Task: estimate the PBEsol result for Sc2S3-type lutetium(III) selenide.
Answer: average linear CTE at 300 K from full quasi-harmonic PBEsol calculations 11.3 10⁻⁶/K and degree of compensation of positive thermal expansion by NTE modes at T = 300 K, calculated with PBEsol 0.0 %

Q: What does HSE06 give for half-Heusler LiAlSi?
A: The calculated band gap is 0.48 eV.

Task: estimate the r2SCAN result for Hf2W3Fe in P63/mmc, hexagonal.
Answer: theoretical density 15.45 g/cm³, cohesive energy 6.97 eV per atom and DOS at EF 0.557 per eV per atom

Task: estimate the r²SCAN+rVV10 result for RbMnSe2 in I-4m2, tetragonal.
Answer: theoretical density 4.48 g/cm³, energy relative to competing phases 130 meV per atom, cohesive energy 3.40 eV per atom and DOS at EF 0.42 per eV per atom